Computed values

DFT (r2SCAN) gives rhombohedral TiVC [R3m, No. 160] a net moment of 0.00 μB per atom.
r²SCAN+rVV10 gives cubic Cs₂NaCeCl₆ [Fm3̄m, No. 225] (remark: the magnetic order is undecided) a net moment of 0.10 μB per atom.
DFT (r2SCAN) gives ThVN3 [R3c] a net moment of 0.00 μB per atom.
DFT (r2SCAN) predicts that rhombohedral MgTiF₆ [R3̄, No. 148] has a theoretical Kane energy of the transition across the least direct gap of 0.00 eV.